Computed values

1. V_GaH_3 complex near the Al2O3/GaN(0001) interface, 0.8 Å into the GaN from interface 1, the Ga face, (0001), of GaN against Al2O3: DFT-HSE06 (remark: one site in one model; one charge is only metastable; includes a wider rearrangement of the stack; this method missed its lab check) defect transition level (+2/+1) above EV of GaN -0.43 eV
2. (V_N + H) near the interface of polar-oriented GaN with overlying SiO2, 3.9 Å into the GaN from interface 1, the Ga face, (0001), of GaN against SiO2: TASK (remark: one site in one model; a metastable level in HSE06; the passivant doesn't stay bonded at the defect; the same calculation in HSE06 missed its lab check) defect transition level (+2/+1) above EV of GaN 1.94 eV
3. a Ga dangling bond (backed by three N) with added H near the interface of Si3N4 on the polar faces of GaN, 0.6 Å into the GaN from interface 1, the Ga face, (0001), of GaN against Si3N4: TASK (remark: one site in one model; a lower structure may be missing; the passivant doesn't stay bonded at the defect; a form with H as a separate proton is probably lower; the defect moves or rebonds away from this site; the same calculation in HSE06 missed its lab check) defect transition level (0/-2) above EV of GaN 2.71 eV